Computed values

According to r2SCAN, Al3Fe6Mn in P21/m, monoclinic has a bulk modulus K of 131 GPa.